First-principles data

crystal	symmetry	case	functional	remark	result	experiment
LaB6	Pm-3m	(111) surface, 4.8 Å film	GGA-PBEsol	-	surface energy 1.9 J/m²	-
ScAlN$_2$	-	(11-20) film, around 9 Å thick, {110} surface in the parent cubic setting, substitutional B on the outermost Al sites	GGA-PBEsol	-	electron affinity 2.9 eV	-
NbSi3C4	P3m1	-	MS2	-	density of states within about 0.4 eV of the Fermi level 0.241 states/eV per atom	-
wurtzite gallium nitride	-	(10-10) slab, 8.3 Å thin film	GGA-PBEsol	-	calculated band gap 1.6 eV	bulk GaN (P63mc): band gap = 3.39 eV (300 K)
trigonal magnesium phosphide	P-3m1, trigonal	(11-20) slab, 12.4 Å thin film	PBEsol+D3	doubtful: it includes the strain energy of another functional's geometry	surface energy 1.2 J/m²	-
triclinic Na$_3$LiInVO$_6$	P1, triclinic	-	GGA-PBEsol	doubtful: the cell and its end members may not have kept one structure	energy of mixing from Li4InVO6 and Na4InVO6 in the Cm structure 28.38 meV/atom	-
Li2NbO2	P-3m1	-	GGA-PBE	-	density of states within about 0.4 eV of the Fermi level 0.194 states/eV per atom	-
monoclinic MgCdZnO$_3$	Cm, monoclinic	neutral $\mathrm{Zn_{i}}$ defect, relative to the pure elements, supercell of 36 atoms	r²SCAN	-	formation energy 2.9 eV	-